First-principles data

crystal, symmetry, method, result
hexagonal KBC, P6₃/mmc, PET-OMAD-S (machine-learned potential), c44 63.83 GPa; Hill-averaged Poisson ratio 0.137; longitudinal wave speed cL in a polycrystal 9.171 km/s; transverse acoustic velocity vT in polycrystalline form 5.946 km/s; θD from the mean sound velocity 865.2 K
trigonal GaInAsN, P3m1, PBEsol, "c44 26.71 GPa; Hill-averaged Poisson ratio 0.337; theoretical Vickers hardness (Hv, empirical model) 4.527 GPa; longitudinal wave speed cL in a polycrystal 4.500 km/s; transverse acoustic velocity vT in polycrystalline form 2.232 km/s; θD from the mean sound velocity 280.2 K"
rhombohedral Zr₃C₂, R-3c, PET-OMAD-S (machine-learned potential), c44 82.34 GPa; Hill-averaged Poisson ratio 0.288; longitudinal wave speed cL in a polycrystal 6.414 km/s; transverse acoustic velocity vT in polycrystalline form 3.502 km/s; θD from the mean sound velocity 470.7 K
Mg3Zn4Se7, R3m, PET-OMat-S (machine-learned potential), c44 16.92 GPa; Hill-averaged Poisson ratio 0.318; longitudinal wave speed cL in a polycrystal 4.299 km/s; transverse acoustic velocity vT in polycrystalline form 2.222 km/s; θD from the mean sound velocity 253.2 K